DFT results

Q: What does HSE06 give for rhombohedral MgHg4S5 (R3m, rhombohedral)?
A: The cell volume per atom is 25.3 Å³/atom.

Q: What does optB88-vdW give for cubic Sc6AlGaN2 (Fm-3m, cubic)?
A: The cell volume per atom is 16.9 Å³/atom.

Task: estimate the PET-OMAD-S (machine-learned potential) result for tetragonal Rb2HgGeSe4 (I-42m, tetragonal).
Answer: cell volume per atom 28.8 Å³/atom

Q: What does PBEsol give for rhombohedral CaAgZn2 (R3m, rhombohedral)?
A: The cell volume per atom is 20.6 Å³/atom.